Computed values

BEEF-vdW against the same mixture run on cubic perovskite RbCaH₃, compare: mixture finished: BEEF-vdW energy relative to the mixture of competing phases = -7 meV/atom
BEEF-vdW against the same mixture run on ZrIn₃SiTe [P4/nmm, No. 129], compare: mixture finished: BEEF-vdW energy relative to the mixture of competing phases = 51 meV/atom
BEEF-vdW against the same mixture run on Ta₄N₅ [I4/m, No. 87], compare: mixture finished: BEEF-vdW energy relative to the mixture of competing phases = 41 meV/atom
BEEF-vdW against the same mixture run on Li₄(O₂)F₃ [R-3m, No. 166], compare: mixture finished: BEEF-vdW energy relative to the mixture of competing phases = 21 meV/atom